Simulation summary

Formula  Space group  Theory  B<sub>0</sub> [GPa]
tetragonal AgAlSnTe<sub>4</sub>  I-4, tetragonal  GGA-PBEsol  29
kusachiite (copper bismuth oxide)  -  r2SCAN meta-GGA  61
cubic Ga<sub>8</sub>BiAs<sub>7</sub>  F-43m, cubic  r2SCAN meta-GGA  67
monoclinic Zr<sub>2</sub>CoGe<sub>2</sub>  C2/m, monoclinic  r2SCAN meta-GGA  147